Calculated properties

optPBE-vdW predicts that AgGaS<sub>2</sub> (#115) has a bulk modulus K of 59 GPa. In experiments on AgGaS2 (chalcopyrite, I-42d), the bulk modulus is 67 GPa. SevenNet-0 (machine-learned potential) gives Cr2HfZrTa2C6 (Pmm2) (1 + 1 superlattice) a bulk modulus K of 253 GPa. PET-MAD-S 1.6 (machine-learned potential) predicts that Sc<sub>3</sub>Pt<sub>2</sub> (#164) has a bulk modulus K of 108 GPa. PET-OMat-S (machine-learned potential) gives Cs<sub>2</sub>MoI<sub>3</sub>Br<sub>3</sub> (#164) (superlattice with 2/2 periodicity) a bulk modulus K of 5 GPa. PET-OMat-S (machine-learned potential) gives CoNiInBi (#31) a bulk modulus K of 91 GPa. PET-MAD-S 1.6 (machine-learned potential) gives BaCaHg<sub>2</sub>Ge<sub>2</sub> (#187) (superlattice with 2/2 periodicity) a bulk modulus K of 46 GPa. PET-OMat-S (machine-learned potential) predicts that MnFeW<sub>2</sub>P<sub>4</sub> (#187) (superlattice with 2/2 periodicity) has a bulk modulus K of 178 GPa. MACE-MPA-0 (machine-learned potential) predicts that MoWV8 (P4/m) (1 + 1 superlattice) has a bulk modulus K of 207 GPa. PET-OMAD-S (machine-learned potential) predicts that Y<sub>4</sub>Zn<sub>2</sub>MgAl (#123) (superlattice with 1/1 periodicity) has a bulk modulus K of 54 GPa. MACE-MPA-0 (machine-learned potential) predicts that Nb<sub>2</sub>Ni<sub>3</sub> (#129) has a bulk modulus K of 166 GPa. PET-OMAD-S (machine-learned potential) gives ZrTaC<sub>2</sub> (#164) (superlattice with 3/3 periodicity) a bulk modulus K of 258 GPa. PET-OMat-S (machine-learned potential) predicts that SrCaNi<sub>2</sub>Sn<sub>2</sub>Ge<sub>4</sub> (#39) (superlattice with 2/2 periodicity) has a bulk modulus K of 69 GPa. BEEF-vdW predicts that gamma-TiAl has a bulk modulus K of 115 GPa. In experiments on TiAl (γ, P4/mmm), the bulk modulus is 111 GPa. PBEsol predicts that V<sub>2</sub>IrRh (#65) (superlattice with 1/1 periodicity) has a bulk modulus K of 277 GPa. MACE-MPA-0 (machine-learned potential) gives Sr<sub>4</sub>NiCo<sub>3</sub> (#25) a bulk modulus K of 31 GPa. PET-OMAD-S (machine-learned potential) predicts that LaAuIn<sub>3</sub> (#107) has a bulk modulus K of 62 GPa.